DFT results

zinc-blende BP (space group F-43m), H on P's site, charge -1, 1 unpaired electron, H relaxed off the site, no free-carrier scattering by PBEsol (partly with r2SCAN force constants) + T-matrix and Boltzmann transport (remark: the same calculation in r2SCAN missed its lab check on dopants that give free carriers; leaves out scattering by the defect's spin or reorientation; from a small supercell, whose images affect the defect strongly) -> defect concentration for a 10% reduction in lattice thermal conductivity at room temperature 1.1e+18 per cm³, defect concentration for a 50% reduction in lattice thermal conductivity at room temperature 1.9e+19 per cm³